crystal; functional; remark; transition level above valence band (+2/+1) [eV]; transition level below conduction band (+2/+1) [eV]; transition level relative to the vacuum level (+2/+1) [eV]; transition level above valence band (+1/0) [eV]; transition level below conduction band (+1/0) [eV]; transition level relative to the vacuum level (+1/0) [eV]
vanadium on Hf's site in free-standing monolayer 1T-HfS2; r²SCAN+rVV10 with spin–orbit coupling; "one charge is never the lowest in HSE06 (negative U); such values missed their lab check"; -0.92; 2.49; -7.56; -0.06; 1.62; -6.70